Simulation summary

When an O atom (bonded to 2 In and 1 Ga; 3.76 Å from the defect) at an O vacancy (charge 0; the missing O was bonded to 2 In and 2 Ga; nearest metals Ga at 1.5 Å, In at 1.8 Å, In at 2.2 Å, Ga at 2.5 Å and Ga at 3.7 Å) in amorphous In-Ga oxide (In:Ga = 1:2) is calculated with LAK on r²SCAN geometries (remark: such values missed their lab check; a learned potential made the glass), the C_Q (e²qQ/h) of ¹⁷O is 5.51 MHz.
When an O atom (bonded to 3 Ga; 2.74 Å from the defect) at interstitial H (charge -1; as H on metal; nearest metals Ga at 1.7 Å, Ga at 1.9 Å, Ga at 2.7 Å, Ga at 3.3 Å and Ga at 3.4 Å) in amorphous gallium-zinc oxide (5:1 Ga:Zn) is calculated with HSE06 on r²SCAN geometries (remark: such values missed their lab check; a learned potential made the glass; usually not the lowest form at this charge), the C_Q (e²qQ/h) of ¹⁷O is 6.33 MHz.
When an O atom (bonded to 2 In and 2 Ga; 3.62 Å from the defect) at an O vacancy holding one H (charge +1; as H on metal; the missing O was bonded to 3 In; nearest metals In at 2.1 Å, In at 2.3 Å, In at 2.5 Å, Zn at 3.4 Å and In at 3.5 Å) in amorphous In-Ga-Zn-O (In:Ga:Zn = 5:1:6) is calculated with LAK on r²SCAN geometries (remark: such values missed their lab check; a learned potential made the glass), the C_Q (e²qQ/h) of ¹⁷O is 2.88 MHz.
When an O atom (bonded to 4 In; 3.00 Å from the defect) at an O vacancy holding one H (charge -1; as H on metal; the missing O was bonded to 2 In, 1 Ga and 1 Zn; nearest metals Zn at 2.0 Å, Ga at 2.1 Å, In at 2.3 Å, In at 2.5 Å and In at 3.2 Å) in amorphous In-Ga-Zn-O (In:Ga:Zn = 3:1:1) is calculated with LAK on r²SCAN geometries (remark: such values missed their lab check; a learned potential made the glass; it may ionize in a larger cell; metals trap two of the electrons, and in HSE06 such forms are almost never as stable as charge +1), the C_Q (e²qQ/h) of ¹⁷O is 2.54 MHz.
When an O atom (bonded to 1 Ga and 2 Zn; 2.86 Å from the defect) at an O vacancy (charge 0; the missing O was bonded to 1 Ga and 3 Zn; nearest metals Ga at 1.4 Å, Zn at 1.6 Å, Zn at 2.2 Å, Zn at 2.3 Å and Zn at 3.2 Å) in amorphous Ga-Zn oxide (Ga:Zn = 1:2) is calculated with r²SCAN (remark: such values missed their lab check; a learned potential made the glass), the C_Q (e²qQ/h) of ¹⁷O is 3.23 MHz and the asymmetry η_Q of the quadrupole coupling tensor is 0.41.
We ran HSE06 on r²SCAN geometries on an O atom (bonded to 3 In and 1 Zn; 3.28 Å from the defect) at interstitial H (charge +1; as a hydroxyl; nearest metals Zn at 2.4 Å, Zn at 2.4 Å, In at 2.5 Å, In at 2.6 Å and In at 2.7 Å) in amorphous In-Ga-Zn-O (In:Ga:Zn = 2:1:3) (remark: such values missed their lab check; a learned potential made the glass) and found that its C_Q (e²qQ/h) of ¹⁷O is 1.11 MHz.
We ran LAK on r²SCAN geometries on an O atom (bonded to 1 In, 1 Ga and 1 Zn; 1.65 Å from the defect) at interstitial H (charge -1; as a hydroxyl; nearest metals Zn at 2.4 Å, In at 2.6 Å, Ga at 2.6 Å, Ga at 2.6 Å and Zn at 2.7 Å) in amorphous In-Ga-Zn oxide (In:Ga:Zn = 1:3:6) (remark: such values missed their lab check; a learned potential made the glass; metals trap two of the electrons, and in HSE06 such forms are almost never as stable as charge +1) and found that its C_Q (e²qQ/h) of ¹⁷O is 3.75 MHz.
We ran LAK on r²SCAN geometries on an O atom (bonded to 1 In and 2 Ga; 2.29 Å from the defect) at interstitial H (charge -1; as H on metal; nearest metals In at 1.8 Å, Ga at 1.9 Å, Ga at 2.3 Å, In at 2.6 Å and Ga at 3.7 Å) in amorphous In-Ga-Zn-O (In:Ga:Zn = 3:2:1) (remark: such values missed their lab check; a learned potential made the glass; usually not the lowest form at this charge; includes a lasting rearrangement of the glass) and found that its C_Q (e²qQ/h) of ¹⁷O is 3.96 MHz.
When an O atom (bonded to 3 In; 3.28 Å from the defect) at an O vacancy holding one H (charge +1; as H on metal; the missing O was bonded to 1 In and 2 Ga; nearest metals Ga at 1.9 Å, In at 2.3 Å, Ga at 2.8 Å, In at 3.5 Å and In at 3.6 Å) in amorphous In-Ga oxide (In:Ga = 1:1) is calculated with LAK on r²SCAN geometries (remark: such values missed their lab check; a learned potential made the glass), the C_Q (e²qQ/h) of ¹⁷O is -3.39 MHz.
We ran r²SCAN on an O atom (bonded to 1 In, 1 Ga and 1 Zn; 3.17 Å from the defect) at an O vacancy (charge 0; the missing O was bonded to 2 In and 2 Ga; nearest metals Ga at 1.7 Å, In at 1.9 Å, Ga at 2.6 Å, In at 2.7 Å and Ga at 3.6 Å) in amorphous In-Ga-Zn-O (In:Ga:Zn = 2:3:1) (remark: such values missed their lab check; a learned potential made the glass) and found that its C_Q (e²qQ/h) of ¹⁷O is 5.64 MHz and its asymmetry η_Q of the quadrupole coupling tensor is 0.23.
We ran LAK on r²SCAN geometries on an O atom (bonded to 2 In, 1 Ga and 1 Zn; 2.91 Å from the defect) at an O vacancy holding one H (charge +1; as H on metal; the missing O was bonded to 2 In and 1 Ga; nearest metals Ga at 1.7 Å, In at 2.4 Å, In at 2.6 Å, In at 3.3 Å and In at 3.6 Å) in amorphous In-Ga-Zn-O (In:Ga:Zn = 4:1:1) (remark: such values missed their lab check; a learned potential made the glass) and found that its C_Q (e²qQ/h) of ¹⁷O is -3.18 MHz.
When an O atom (bonded to 4 In; 3.37 Å from the defect) at interstitial H (charge -1; as a hydroxyl; nearest metals Zn at 2.2 Å, In at 2.3 Å, In at 2.6 Å, In at 2.8 Å and In at 3.4 Å) in amorphous indium-zinc oxide (5:1 In:Zn) is calculated with HSE06 on r²SCAN geometries (remark: such values missed their lab check; a learned potential made the glass; it may ionize in a larger cell; metals trap two of the electrons, and in HSE06 such forms are almost never as stable as charge +1), the C_Q (e²qQ/h) of ¹⁷O is -3.16 MHz.
We ran r²SCAN on an O atom (bonded to 3 In and 1 Zn; 3.59 Å from the defect) at an O vacancy (charge +2; the missing O was bonded to 4 In; nearest metals In at 2.4 Å, In at 2.4 Å, In at 2.7 Å, In at 2.9 Å and Zn at 3.6 Å) in amorphous indium-zinc oxide (2:1 In:Zn) (remark: such values missed their lab check; a learned potential made the glass) and found that its C_Q (e²qQ/h) of ¹⁷O is 1.69 MHz and its asymmetry η_Q of the quadrupole coupling tensor is 0.89.
When an O atom (bonded to 4 In at 2.06 to 2.26 Å) in amorphous indium-gallium oxide (3:1 In:Ga) (defect-free, quenched sample 7) is calculated with r²SCAN with semicore states (remark: such values missed their lab check; a learned potential made the glass), the C_Q (e²qQ/h) of ¹⁷O is 2.40 MHz.
We ran LAK on r²SCAN geometries on an O atom (bonded to 2 In and 1 Ga; 2.91 Å from the defect) at an O vacancy (charge 0; the missing O was bonded to 1 In and 2 Ga; nearest metals In at 1.8 Å, Ga at 1.8 Å, Ga at 2.7 Å, Ga at 3.0 Å and In at 3.6 Å) in amorphous indium-gallium oxide (2:1 In:Ga) (remark: such values missed their lab check; a learned potential made the glass; the structure isn't a minimum in HSE06; it may ionize in a larger cell) and found that its C_Q (e²qQ/h) of ¹⁷O is -4.39 MHz.
We ran HSE06 on r²SCAN geometries on an O atom (bonded to 5 Zn; 2.47 Å from the defect) at an O vacancy (charge 0; the missing O was bonded to 4 Zn; nearest metals Zn at 1.6 Å, Zn at 1.7 Å, Zn at 1.9 Å, Zn at 2.4 Å and Zn at 3.1 Å) in amorphous gallium-zinc oxide (1:5 Ga:Zn) (remark: such values missed their lab check; a learned potential made the glass) and found that its C_Q (e²qQ/h) of ¹⁷O is 2.20 MHz.
When an O atom (bonded to 2 In and 1 Zn at 1.92 to 2.12 Å) in amorphous In-Zn oxide (In:Zn = 1:1) (defect-free, quenched sample 6) is calculated with LAK on r²SCAN geometries (remark: such values missed their lab check; a learned potential made the glass), the C_Q (e²qQ/h) of ¹⁷O is 3.42 MHz.
We ran LAK on r²SCAN geometries on an O atom (bonded to 3 Ga; 2.86 Å from the defect) at interstitial H (charge -1; as a hydroxyl; nearest metals Ga at 2.4 Å, Ga at 2.6 Å, Ga at 3.0 Å, Ga at 3.4 Å and Ga at 3.4 Å) in amorphous Ga2O3 (remark: such values missed their lab check; a learned potential made the glass; metals trap two of the electrons; includes a lasting rearrangement of the glass) and found that its C_Q (e²qQ/h) of ¹⁷O is 5.95 MHz.
When an O atom (bonded to 2 In and 1 Ga; 2.50 Å from the defect) at interstitial H (charge +1; as a hydroxyl; nearest metals Zn at 2.3 Å, In at 2.4 Å, Ga at 2.6 Å, In at 2.6 Å and Ga at 2.8 Å) in amorphous In-Ga-Zn-O (In:Ga:Zn = 1:2:1) is calculated with r²SCAN (remark: such values missed their lab check; a learned potential made the glass), the C_Q (e²qQ/h) of ¹⁷O is 5.71 MHz and the asymmetry η_Q of the quadrupole coupling tensor is 0.29.
When an O atom (bonded to 2 In and 1 Zn; 3.53 Å from the defect) at an O vacancy (charge 0; the missing O was bonded to 1 Ga and 2 Zn; nearest metals Zn at 1.6 Å, Ga at 1.6 Å, Zn at 2.1 Å, Zn at 3.3 Å and Ga at 3.3 Å) in amorphous In-Ga-Zn oxide (In:Ga:Zn = 1:1:2) is calculated with HSE06 on r²SCAN geometries (remark: such values missed their lab check; a learned potential made the glass; includes a lasting rearrangement of the glass), the C_Q (e²qQ/h) of ¹⁷O is 5.82 MHz.
We ran HSE06 on r²SCAN geometries on an O atom (bonded to 1 In, 2 Ga and 1 Zn; 2.93 Å from the defect) at an O vacancy holding two H (charge +2; as one H on metal and a hydroxyl; the missing O was bonded to 1 In, 1 Ga and 1 Zn; nearest metals Ga at 1.7 Å, In at 2.3 Å, Zn at 2.4 Å, In at 3.3 Å and Zn at 3.4 Å) in amorphous In-Ga-Zn-O (In:Ga:Zn = 2:1:2) (remark: such values missed their lab check; a learned potential made the glass) and found that its C_Q (e²qQ/h) of ¹⁷O is 1.51 MHz.
When an O atom (bonded to 3 Ga; 3.06 Å from the defect) at an O vacancy holding one H (charge +1; as H on metal; the missing O was bonded to 1 In and 2 Ga; nearest metals Ga at 2.0 Å, In at 2.1 Å, Ga at 3.0 Å, Ga at 3.1 Å and Ga at 3.6 Å) in amorphous indium-gallium oxide (1:5 In:Ga) is calculated with HSE06 on r²SCAN geometries (remark: such values missed their lab check; a learned potential made the glass), the C_Q (e²qQ/h) of ¹⁷O is 4.78 MHz.
When an O atom (bonded to 2 In and 2 Zn; 2.66 Å from the defect) at interstitial H (charge -1; as H on metal; nearest metals Zn at 1.8 Å, In at 2.0 Å, In at 2.1 Å, Zn at 2.9 Å and Zn at 2.9 Å) in amorphous In-Zn oxide (In:Zn = 1:2) is calculated with LAK on r²SCAN geometries (remark: such values missed their lab check; a learned potential made the glass; usually not the lowest form at this charge; includes a lasting rearrangement of the glass), the C_Q (e²qQ/h) of ¹⁷O is 2.35 MHz.
We ran HSE06 on r²SCAN geometries on an O atom (bonded to 4 In; 3.51 Å from the defect) at an O vacancy with one H 2.3 Å away (charge -1; as H on metal; the missing O was bonded to 3 In; the metals nearest to the vacant site are In at 1.5 Å, In at 1.9 Å, In at 2.3 Å, In at 3.1 Å and In at 3.5 Å) in amorphous In-Ga-Zn-O (In:Ga:Zn = 10:1:1) (remark: such values missed their lab check; a learned potential made the glass; it may ionize in a larger cell; metals trap two of the electrons, and in HSE06 such forms are almost never as stable as charge +1) and found that its C_Q (e²qQ/h) of ¹⁷O is 3.34 MHz.